First-principles data

## Ta$_3$C (#166)
r2SCAN meta-GGA results
formation energy from the elements: -0.43 eV/atom

## Sr$_2$CaB$_2$O$_6$ (#15), wavelength: 213, thickness: 1000, diameter: 30, bias: 2, gap: HSE06, bands: semilocal
a photodiode's simulation (drift-diffusion, with HSE06's gap and AMSET on r2SCAN's bands) results
remark: for evenly absorbed light, since the calculation absorbs none
photodiode cut-off frequency: 1.21 GHz
saturation current density J$_{sat}$: 509.0 A/cm²

## Li5Ni3Ti2O10 (P-1)
r2SCAN+U results
G: 84 GPa
Young's modulus of elasticity: 210 GPa

## rock-salt YTe
DFT (PBEsol) results
total magnetic moment per atom: 0.00 μB/atom

## stannite-type SnZnAg$_2$S$_4$
TASK results
theoretical difference between the minimum direct gap and the fundamental gap with the TASK functional: 0.00 eV

## MnNa$_2$GeO$_4$ (#7)
r2SCAN meta-GGA results
G: 25 GPa
Young's modulus of elasticity: 69 GPa

## IrRu$_3$ (#194)
r2SCAN meta-GGA results
total magnetic moment per atom: 0.00 μB/atom

## Ga12MnY4 (Im-3m)
r2SCAN meta-GGA results
hyperbolic bandwidth: 0.00 eV
chroma √(a*² + b*²): 1
L*: 82
redness (a*): 0.00
CIE b*: -1
minimum plasma energy over polarizations: 3.97 eV